When interstitial Pt in wurtzite GaN [P63mc] (charge 0) is calculated with r²SCAN (remark: such values missed their lab check, which had only other elements), the initial-state Ga 2p binding-energy shift from the perfect crystal (one atom 4.8 Å from the defect's centre) is 0.24 eV. When the V_As-Si_Ga complex in AsGa (net charge 0 e) is calculated with r²SCAN (remark: such values missed their lab check, which had only other elements; one k-point can split like atoms by about 0.3 eV), the initial-state Ga 2p binding-energy shift from the perfect crystal (mean over 2 atoms 2.6 Å from the defect's centre) is 0.34 eV, the initial-state Ga 2p binding-energy shift from the perfect crystal (one atom 3.3 Å from the defect's centre) is 0.68 eV, the initial-state Ga 2p binding-energy shift from the perfect crystal (mean over 2 atoms 4.1 Å from the defect's centre) is 0.00 eV, the initial-state Ga 2p binding-energy shift from the perfect crystal (one atom 4.2 Å from the defect's centre, the lower in value of 2 sorts there) is -0.03 eV, the initial-state Ga 2p binding-energy shift from the perfect crystal (mean over 2 atoms 4.2 Å from the defect's centre, the higher in value of 2 sorts there) is 0.08 eV and the initial-state Ga 2p binding-energy shift from the perfect crystal (one atom 5.1 Å from the defect's centre) is -0.21 eV. When Na_Ga in monoclinic Ga₂O₃ (charge state -2, at the Ga site coordinated by 6 O at 1.94–2.07 Å) is calculated with r²SCAN (remark: such values missed their lab check, which had only other elements), the initial-state Ga 2p binding-energy shift from the perfect crystal (mean over 2 atoms 3.0 Å from the defect's centre) is -0.95 eV, the initial-state Ga 2p binding-energy shift from the perfect crystal (mean over 2 atoms 3.1 Å from the defect's centre) is -0.87 eV, the initial-state Ga 2p binding-energy shift from the perfect crystal (one atom 3.2 Å from the defect's centre) is -0.74 eV, the initial-state Ga 2p binding-energy shift from the perfect crystal (mean over 2 atoms 3.3 Å from the defect's centre) is -0.84 eV and the initial-state Ga 2p binding-energy shift from the perfect crystal (one atom 3.4 Å from the defect's centre) is -0.89 eV. We ran r²SCAN on As_Ga in CuAu-type As₂GaIn (ordered model with indium and gallium on alternate (001) planes (actual alloy mostly disordered), defect charge +2) (remark: such values missed their lab check, which had only other elements; one k-point can split like atoms by about 0.3 eV) and found that its initial-state Ga 2p binding-energy shift from the perfect crystal (mean over 4 atoms 4.2 Å from the defect's centre) is 0.51 eV and its initial-state In 3d binding-energy shift from the perfect crystal (mean over 7 atoms 4.2 Å from the defect's centre) is 0.49 eV.